| crystal | space group | system | method | remark | result | experimental value |
|---|---|---|---|---|---|---|
| Fe2TaSi | Fm-3m | double counting: fixed, bands: pbesol, kelvin: 600 | PBEsol+DMFT at 600 K with a fixed double counting, paramagnetic | - | DMFT gap in the paramagnetic phase 0.0 eV; m*/m_band (DMFT) 2.10; DMFT electronic specific heat coefficient per formula unit 25.0 mJ/(mol K²); maximum persistent local magnetic moment along one axis in the paramagnetic state (DMFT) 0.60 Bohr magnetons; largest instantaneous local magnetic moment along one axis from DMFT 1.72 Bohr magnetons | - |
| Ti₃Mn₃Sn₂ | Pn3̄m | double counting: fixed, bands: r2scan, kelvin: 600 | r2SCAN+DMFT at 600 K with a fixed double counting, paramagnetic | - | DMFT gap in the paramagnetic phase 0.0 eV; DMFT local moment m_loc on long timescales 1.91 Bohr magnetons; DMFT instantaneous local magnetic moment 2.68 Bohr magnetons | - |
| MnTe | F-43m | double counting: fixed, bands: pbesol, kelvin: 600 | PBEsol+DMFT at 600 K with a fixed double counting, paramagnetic | - | DMFT gap in the paramagnetic phase 0.7 eV; maximum persistent local magnetic moment along one axis in the paramagnetic state (DMFT) 4.32 Bohr magnetons; largest instantaneous local magnetic moment along one axis from DMFT 4.38 Bohr magnetons | MnTe (zincblende, F-43m): band gap 3.18 eV (film, 10 K) |
| Ca₂NiCoN₂ | P4₂/mnm | double counting: fixed, bands: pbesol, kelvin: 600 | PBEsol+DMFT at 600 K with a fixed double counting, paramagnetic | - | DMFT gap in the paramagnetic phase 0.0 eV; maximum persistent local magnetic moment along one axis in the paramagnetic state (DMFT) 1.55 Bohr magnetons; largest instantaneous local magnetic moment along one axis from DMFT 1.84 Bohr magnetons | - |
| NbCo₂Pt | I4/mmm | double counting: fixed, kelvin: 600 | r2SCAN+DMFT at 600 K with a fixed double counting, paramagnetic | - | DMFT gap in the paramagnetic phase 0.0 eV | - |
| calcium nickel nitride | P4₂/mmc | u: 5.6, double counting: fixed, bands: pbesol, kelvin: 600 | PBEsol+DMFT at 600 K with U = 5.6 eV and a fixed double counting, paramagnetic | - | DMFT gap in the paramagnetic phase 0.0 eV; m*/m_band (DMFT) 1.32; DMFT electronic specific heat coefficient per formula unit 4.5 mJ/(mol K²); maximum persistent local magnetic moment along one axis in the paramagnetic state (DMFT) 0.16 Bohr magnetons; largest instantaneous local magnetic moment along one axis from DMFT 1.07 Bohr magnetons | - |
| CoPd₂Se₂ | Ibam | double counting: fixed, bands: r2scan, kelvin: 600 | r2SCAN+DMFT at 600 K with a fixed double counting, paramagnetic | - | DMFT gap in the paramagnetic phase 0.0 eV; m*/m_band (DMFT) 1.29; DMFT electronic specific heat coefficient per formula unit 7.9 mJ/(mol K²); maximum persistent local magnetic moment along one axis in the paramagnetic state (DMFT) 0.23 Bohr magnetons; largest instantaneous local magnetic moment along one axis from DMFT 1.47 Bohr magnetons | - |
| Ca₂Pd₅Au₂Bi | P4/mbm | - | r2SCAN+DMFT at 600 K with a fixed double counting, paramagnetic | - | DMFT gap in the paramagnetic phase 0.0 eV; m*/m_band (DMFT) 1.01; DMFT electronic specific heat coefficient per formula unit 5.2 mJ/(mol K²); largest instantaneous local magnetic moment along one axis from DMFT 0.54 Bohr magnetons; maximum persistent local magnetic moment along one axis in the paramagnetic state (DMFT) 0.01 Bohr magnetons | - |
| HoMn₁₂ | I4̄m2 | - | PBEsol+DMFT at 600 K with a fixed double counting, paramagnetic | 4f levels left out; 4f moments left out | DMFT gap in the paramagnetic phase 0.0 eV; largest instantaneous local magnetic moment along one axis from DMFT 3.68 Bohr magnetons; maximum persistent local magnetic moment along one axis in the paramagnetic state (DMFT) 3.51 Bohr magnetons | - |
| Mn3B2N | Cmmm | double counting: fixed, bands: pbesol, kelvin: 600 | PBEsol+DMFT at 600 K with a fixed double counting, paramagnetic | - | DMFT gap in the paramagnetic phase 0.0 eV; DMFT local moment m_loc on long timescales 2.99 Bohr magnetons; largest instantaneous local magnetic moment along one axis from DMFT 3.32 Bohr magnetons | - |
| CaY₆Co₇C₇ | P4₂/mmc | double counting: fixed, bands: r2scan, kelvin: 600 | r2SCAN+DMFT at 600 K with a fixed double counting, paramagnetic | - | DMFT gap in the paramagnetic phase 0.0 eV; maximum persistent local magnetic moment along one axis in the paramagnetic state (DMFT) 0.72 Bohr magnetons; largest instantaneous local magnetic moment along one axis from DMFT 1.52 Bohr magnetons | - |
| FeAlGe | P4/nmm | double counting: fixed, bands: pbesol, kelvin: 600 | PBEsol+DMFT at 600 K with a fixed double counting, paramagnetic | - | DMFT gap in the paramagnetic phase 0.0 eV; m*/m_band (DMFT) 1.49; DMFT electronic specific heat coefficient per formula unit 7.7 mJ/(mol K²); maximum persistent local magnetic moment along one axis in the paramagnetic state (DMFT) 0.42 Bohr magnetons; largest instantaneous local magnetic moment along one axis from DMFT 1.73 Bohr magnetons | - |